The point defect Mo_Nb (site 1 of 6) in orthorhombic Nb4AsP3 (Pmm2, orthorhombic) (1 out of 16) was studied in LDA (remark: doubtful: it includes the strain energy of another functional's geometry), where its substitution energy equals 0.66 eV.

The point defect In_Ga in rhombohedral Y4PdAg2Ga (R-3m, rhombohedral) (1 out of 4) was studied in r2SCAN+rVV10, where its substitution energy equals 0.10 eV.

The point defect P_S in rhombohedral Y4SeS2 (R-3m, rhombohedral) (1 out of 8) was studied in BEEF-vdW (remark: doubtful: it includes the strain energy of another functional's geometry), where its substitution energy equals 0.56 eV.

The point defect Nb_Si in trigonal Mg2SiO4 (P-3m1, trigonal) (1 out of 6) was studied in mBEEF (remark: doubtful: it includes the strain energy of another functional's geometry), where its substitution energy equals 3.13 eV.